{"formula": "KCo7AlAs24", "sg": "#146", "xc": "DFT (r2SCAN)", "density [g/cm³]": 6.55, "energy above competing phases [meV/atom]": 66, "cohesive energy [eV/atom]": 3.48, "states at Fermi level [per eV per atom]": 0.22}
{"formula": "Rb2BeSiS4", "sg": "#15", "xc": "DFT (r2SCAN)", "volume [Å³ per atom]": 24.1}
{"formula": "AuInS2", "sg": "#166", "xc": "hybrid DFT (HSE06)", "volume [Å³ per atom]": 23.9}
{"formula": "Co7Al", "sg": "Fm-3m", "case": "(331) surface", "xc": "DFT (r2SCAN)", "surface energy [J/m²]": 2.60}